Simulation summary

r2SCAN-D4/SMD//B3LYP-D4 gives hydrolytic Si–O bond scission by water alone in aqueous SiF3-OAl(OH)2(H2O) (a molecular model of aluminum silicate) (+3 explicit H2O, pure H2O, associative) (remark: this method missed its lab check; includes the metal's uptake of water; the metal may hold too few waters; forms with a further bridge, which can be much lower, were left out) a Gibbs energy of the reactant complex relative to the separated reactants (25 °C) of -27.1 kJ/mol, a Gibbs energy of the first transition state relative to the separated reactants (Si-O forms and H transfer, 25 °C) of 2.6 kJ/mol, a Gibbs energy of the first intermediate relative to the separated reactants (adduct, 25 °C) of -20.7 kJ/mol, a Gibbs energy of the second transition state relative to the separated reactants (H transfer, 25 °C) of 0.6 kJ/mol, a Gibbs energy of the second intermediate relative to the separated reactants (adduct, 25 °C) of -3.5 kJ/mol and a Gibbs energy of the third transition state relative to the separated reactants (Si-O breaks, 25 °C) of 14.3 kJ/mol.
rev-vdW-DF2 predicts that an ordered monolayer of the sulfonic acid C10H5F17O3S (R-SO3H → RSO3* + H*, R = 1H,1H,2H,2H-perfluorodecyl, H* on a surface anion) on clean wz-ZnO(10-10) surface (1.99 × 10¹⁴ molecules/cm², 1 per cell) (remark: not checked against measurements) has a reaction energy per molecule (from the uncoated surface and the gas, negative if favourable) of -3.36 eV and a reaction energy per area (from the uncoated surface and the gas, negative if favourable) of -6.7 eV/nm².
PBEsol ΔSCF on r2SCAN+rVV10 geometries predicts that an F atom (bonded to Si, and to Mo of the surface) of intact adsorbed SiMe3F on Mo(110) (clean surface) (surface coverage 0.89 nm⁻²) (remark: its lab check passed, but had no case like this; at best metastable, as a reacted form is lower) has a core-level F 1s binding energy (from the Fermi level, calibrated to one measured line) of 686.45 eV.
r2SCAN gives interstitial Ir in amorphous MgAl2O4 (net charge +3, mean of per-cell minimum-energy sites) (remark: a learned potential made the glass) a Bader charge of Ir of 1.30 e and a net spin moment of 0.0 μB.
HSE06 on r2SCAN geometries gives a Zn atom (bonded to 5 O; 3.85 Å from the defect) at an O vacancy holding two H (charge +2; as one H on metal and a hydroxyl; the missing O was bonded to 4 In; nearest metals In at 1.9 Å, In at 2.0 Å, In at 2.4 Å, In at 2.6 Å and In at 3.3 Å) in amorphous oxide of In and Zn in the atomic ratio 2:1 (remark: such values missed their lab check; a learned potential made the glass; includes a lasting rearrangement of the glass) a quadrupole coupling C_Q of ⁶⁷Zn of -15.9 MHz.
B3LYP-D4/C-PCM predicts that the second intermediate in the cleavage of the Sc–N bond of the ScN cluster model ScCl2(H2O)-NHSc(OH)2(H2O) by HF2⁻ in aqueous solution (3 further explicit waters, etchant at 1 mol/L, a path on which the metal first binds the new group; at this point: with the bond whole and a new group other than water on the metal) has a Sc-N distance (bond to the leaving group) of 2.226 Å.
HISS predicts that S on C's site next to interstitial C in 4H-SiC [P63mc] (on the hexagonal site of C, net spin 1 μB at charge +1 and 0 μB at charge 0, in a metastable form at charge +1) (remark: it has rearranged away from the named sites) has a mass-weighted displacement ΔQ between the charge states (+1/0) of 4.47 amu^½ Å and a largest displacement of an atom between the charge states (+1/0) of 0.65 Å.
rev-vdW-DF2 predicts that the band of the antisymmetric deformation of CH3 bonded to N (mixed with the umbrella of CH3 bonded to N; the higher in wavenumber of 2 such; 2 modes per cell) at the reacting site after the step SiMe3* → SiMe2* + Me* (earlier: SiMe3(NMe2) dissociates at its bond to NMe2) on Ru(0001) (clean) (computational cell 1.0 nm² in area) (remark: not checked against measurements; the product may have lower forms) has an infrared intensity (per cell, field normal to the surface) of 3.7 km/mol.
r2SCAN gives an O atom (bonded to 1 In and 3 Zn; 2.70 Å from the defect) at an O vacancy (charge 0; the missing O was bonded to 3 In and 1 Zn; nearest metals In at 2.0 Å, Zn at 2.4 Å, In at 2.5 Å, In at 2.5 Å and In at 3.0 Å) in amorphous mixed oxide of indium, gallium and zinc in the atomic proportions 1:3:6 (remark: such values missed their lab check; a learned potential made the glass; it may ionize in a larger cell) a quadrupole coupling C_Q of ¹⁷O of -2.26 MHz and a field-gradient asymmetry η of 0.72.
HSE06 predicts that Sb at the B position (SbB) in c-BAs (M_tot = 1 μ_B at q = +1, M_tot = 0 μ_B at q = 0) has a transition level above valence band (+1/0) of 1.34 eV and a transition level below conduction band (+1/0) of 0.49 eV.
r2SCAN+rVV10//rev-vdW-DF2 predicts that H loss from SiH3CH3* to form SiH2CH3* and H* on the Si-terminated (111) facet of C54-type TiSi2 already bearing 17.6 Ti adatoms per nm² (slab area 1.36 × 10⁻¹⁴ cm² per cell) (remark: the same calculation in rev-vdW-DF2 missed its lab check on clean surfaces' barriers; the program warned about an electronic state; an adsorbed state may be short-lived; it may split as it lands) has an activation barrier from the adsorbed reactant of 0.03 eV.
r2SCAN predicts that interstitial oxygen near the interface between amorphous Al2O3 and the underlying amorphous In3GaZn2O8 (inside the amorphous Al2O3 film, 5.0 Å off interface 2, 0 state bonded to 2 aluminum and 1 oxygen, -2 state bonded to 3 aluminum) (remark: one site in one model; its depth differs with its charge; the same calculation in HSE06 missed its lab check) has a transition level above valence band of amorphous In3GaZn2O8 (0/-2) of 0.78 eV.
HSE06 predicts that a Si dangling bond (backed by two Si and one O) with added NH2 near the interface of SiO2 on Si0.75Ge0.25(001) strained to Si (0.8 Å into the Si0.75Ge0.25 from interface 2) (remark: one site in one model; its depth differs with its charge) has a net spin moment (charge state 0) of 0.00 μB.
optB88-vdW on rev-vdW-DF2 geometries predicts that an ordered monolayer of the amine C12H27N (R-NH2 → RNH2*, R = dodecyl) on pristine (110) face of NiAl (4.33 × 10¹⁴ molecules/cm², 1 per cell) (remark: not checked against measurements) has a reaction energy per molecule (from the uncoated surface and the gas, negative if favourable) of -2.10 eV.
r2SCAN gives Li/Hf co-substituted wurtzite GaN with cation-site fractions of 12.5% Li and 25% Hf (zero stress, one Ga30Hf12Li6N48 SQS supercell, coherent switching path through the planar layered-hexagonal structure) (remark: the same calculation in r2SCAN+rVV10 missed its lab check; real films switch at far lower fields) an intrinsic coercive field from the path's steepest slope (forward) of 13.9 MV/cm and an intrinsic coercive field from the path's steepest slope (backward) of 15.2 MV/cm.
ωB97M-V//ωB97X-D3(BJ) gives the gas-phase dissociation GeF(hmds) → Ge(hmds) + F (hmds: bis(trimethylsilyl)amido) (remark: not checked against measurements) a bond dissociation energy at 0 K of 5.58 eV.
r2SCAN predicts that a Hf–Ge defect pair (HfY–GeY) in cubic Y2O3 (charge state 0, on the Y site with 6 O neighbors at 2.28 Å and the Y site with 6 O neighbors at 2.25–2.33 Å) has a Bader charge of Y (one atom 3.4 Å from the defect's centre) of 2.20 e, a Bader charge of O (one atom 3.4 Å from the defect's centre) of -1.45 e, a Bader charge of O (one atom 3.6 Å from the defect's centre) of -1.42 e, a Bader charge of O (one atom 3.7 Å from the defect's centre) of -1.43 e, a Bader charge of O (one atom 3.9 Å from the defect's centre) of -1.44 e and a Bader charge of Y (one atom 4.4 Å from the defect's centre) of 2.20 e.
r2SCAN+rVV10 with HSE06 band edges predicts that H at the As position (HAs) in tetragonal Al2SbAs [P-4m2] (chemically ordered alloy) (remark: a lower state may be missing) has a zero phonon line (electron capture at charge +2) of 0.72 eV, a relaxation energy (electron capture at charge +2) of 0.44 eV, a mean phonon energy (electron capture at charge +2) of 23 meV, a lower bound on the Huang Rhys factor (electron capture at charge +2) of 18.7 and a classical barrier to nonradiative capture (electron capture at charge +2) of 0.05 eV.
r2SCAN predicts that an O atom (bonded to 1 Ga and 2 Zn; 2.84 Å from the defect) at an O vacancy holding two H (charge 0; as two H on metals; the missing O was bonded to 2 Ga and 1 Zn; nearest metals Ga at 1.8 Å, Ga at 1.9 Å, Zn at 2.4 Å, Zn at 2.6 Å and Ga at 3.4 Å) in amorphous oxide of Ga and Zn in the atomic ratio 1:1 (remark: such values missed their lab check; a learned potential made the glass; includes a lasting rearrangement of the glass; the sign means little, as η is near 1) has a quadrupole coupling C_Q of ¹⁷O of 4.38 MHz and a field-gradient asymmetry η of 0.98.
HSE06 at r2SCAN's lattice predicts that a Si–Si defect pair (SiIn–SiIn) in bixbyite In2O3 (charge +2, C1 symmetry, local vibrational mode: the 3rd highest of 8 found about its light atoms) (remark: its lab check passed, but had no case like this; further local modes may be missing) has a harmonic wavenumber of 806 cm-1.
LC-ωPBE-D3(BJ)/SMD//B3LYP-D4 predicts that OH⁻-induced Si–Si cleavage of Si(SiH3)3-SiH3 in water (cluster model for Si) (microsolvated by 3 extra waters, 1 mol/L etchant, associative route) (remark: this method missed its lab check; the change with temperature is unreliable) has a log10 of the Eyring rate per bond in s⁻¹ (80 °C, 1 mol/L of etchant) of 0.0.
HISS + one-dimensional multiphonon theory with HSE06 coupling predicts that an interstitial Ta atom (Ta(i)) in sapphire (Al2O3) (spin state with total moment 2 μB for defect charge -1 and 1 μB for defect charge -2, metastable form of the defect at charge -1) (remark: one charge is never the lowest (negative U); such values missed their lab check badly, and real capture can be far faster) has a direct multiphonon capture cross-section at 300 K (electron capture at charge -1) of 1.7e-21 cm².
HSE06 ΔSCF predicts that an N atom (bonded to 4 Ga at 1.95 to 1.97 Å; 3.2 Å from the defect's centre; 3.5 Å into the GaN from the interface) at an N vacancy (charge 0; spin moment 1 μB; 4.4 Å into the GaN from the interface) in a stack of SiO2 on GaN(1-100) (remark: atoms' shifts narrowly missed their lab check; one small model of the interface; the mean of any spin-split line) has a core-level N 1s binding-energy shift (relative to the same atom without the defect) of -0.19 eV.
transition-state theory with Eckart tunneling on ωB97M-V//ωB97X-D3(BJ) gives the reaction of PtF6 with HCOOH to form Pt(HCOO)F5 and HF in the gas phase (remark: this method missed its lab check on rates; overstated, as the saddle lies below the reactants; strong spin-orbit coupling is left out) a log10 of the reaction probability per collision (100 °C, high-pressure limit) of -0.7, a log10 of the reaction probability per collision (200 °C, high-pressure limit) of -1.2, a log10 of the reaction probability per collision (300 °C, high-pressure limit) of -1.5 and a log10 of the reaction probability per collision (400 °C, high-pressure limit) of -1.6.
CCSD(T)//ωB97X-D3(BJ) predicts that gaseous LaH(iPr)2 (name: hydridodiisopropyllanthanum) (remark: not checked against measurements) has a vertical ionization energy of 7.13 eV, an adiabatic ionization energy of 6.46 eV, a vertical electron affinity of 0.19 eV, an adiabatic electron affinity (the anion is rearranged) of 0.46 eV and an anion vertical detachment energy (the anion is rearranged) of 0.63 eV.
optB88-vdW//rev-vdW-DF2 predicts that Pt(CH3)2(CO)2 on the (111) surface of platinum (remark: the same calculation in rev-vdW-DF2 missed its lab check) has an adsorption energy (negative if bound) of -2.74 eV and a formation energy (against Pt(s), CH4(g), H2O(g) and H2(g)) of 3.33 eV.
r2SCAN+rVV10//rev-vdW-DF2 predicts that MoO2Br2* + Si* → MoO2Br* + SiBr* on Si-terminated Mo3Si(110) with a Si precoverage of 17.7 per nm² (slab area 1.35 × 10⁻¹⁴ cm² per cell) (remark: the same calculation in rev-vdW-DF2 missed its lab check on clean surfaces' barriers; the surface itself rearranges; the layer rearranges into a higher form than its reference, and a lower one may exist; the search may have missed a lower arrangement of the layer; a lower path, on which other bonds change too, may exist) has a reverse activation barrier from the separately adsorbed products of 1.16 eV and an energy of the transition state less that on the clean surface, both relative to the gas of 0.83 eV.
r2SCAN gives a Si–Mg defect pair (SiGa–MgGa) in wurtzite GaN (charge 0, atom: Mg with 4 N at 2.02 to 2.09 Å, part of the defect) a Bader charge of Mg (ground state) of 1.62 e.
r2SCAN+rVV10 gives polar o-HfO2 with 6.25% of the cations replaced by Gd and 1.56% of the O sites left vacant as compensation (Hf30Gd2O63 SQS (one configuration), (111) film strained biaxially by 0%, collective polarization reversal with role reversal of polar and spacer layers) a mean travel of the anions relative to the cations of 0.540 Å and an effective charge of an anion over its travel of -1.94 e.
PW6B95-D3(BJ)//ωB97X-D3(BJ) predicts that the gas-phase abstraction Sn(CH3)4 + F → Sn(CH2)(CH3)3 + HF has a reaction enthalpy at 298 K of -131.2 kJ/mol.
PBEsol on r2SCAN geometries gives vacancy-mediated migration of Cd in cubic RuSi [Pm-3m] (Ru-substitutional, in a pair with V_Ru, rich limits at Δμi = 0 or zero vacancy formation energy, whichever is reached first, without other compounds) (remark: the same calculation in r2SCAN missed its lab check; may not be converged with the cell's size; diffusion in real samples may be far faster) an activation energy of diffusion with equilibrium vacancies (Ru-rich) of 4.85 eV and an activation energy of diffusion with equilibrium vacancies (Si-rich) of 3.93 eV.
r2SCAN predicts that an O atom (bonded to 3 Ga; 2.79 Å from the defect) at an O vacancy holding one H (charge +1; as H on metal; the missing O was bonded to 3 Ga; nearest metals Ga at 1.7 Å, Ga at 1.9 Å, Ga at 2.2 Å, In at 3.2 Å and Ga at 3.7 Å) in amorphous oxide of In and Ga in the atomic ratio 1:2 (remark: not checked against measurements; a learned potential made the glass; includes a lasting rearrangement of the glass; without the cell's charged background, about 0.2 eV higher per unit of positive charge; with the core hole its sign may differ) has an initial-state O 1s binding-energy shift (relative to its element's mean in the defect-free film) of 0.79 eV and an initial-state O 1s binding-energy shift (relative to the same atom without the defect) of 0.59 eV.